Simulation summary

* a-SiO2 with an OH site density of 4.1 sites/nm², reaction O-H* + MoF6 → O-MoF5* + HF at a full inhibitor layer of acetylacetone (enol) (bound by Hacac → C5H7O2* + H*; 0.7 per nm²), supercell area of 1.45 nm²: r²SCAN+rVV10 (remark: one patch of a glass that a learned potential made; the slab has a lower form) r‡(H–F) for the reacting atoms 1.49 Å, r‡(Mo–O) for the reacting atoms 2.02 Å, shortest reacting O–H bond distance in the transition-state structure, of 3 1.02 Å, longest reacting O–H distance at the TS (of 3) 1.49 Å, r‡(Mo–F) for the reacting atoms 2.01 Å
* a-Al2O3 with an OH site density of 7.2 sites/nm², reaction O-H* + MoOF4 → O-MoOF3* + HF at a full inhibitor layer of acetylacetone (enol) (bound by Hacac + OH* → C5H7O2* + H2O; 3.6 per nm²), less one molecule per cell,, supercell area of 1.11 nm²: r²SCAN+rVV10 (remark: one patch of a glass that a learned potential made; the slab has a lower form) r‡(H–F) for the reacting atoms 1.23 Å, r‡(Mo–O) for the reacting atoms 1.90 Å, r‡(O–H) for the reacting atoms 1.13 Å, r‡(Mo–F) for the reacting atoms 2.30 Å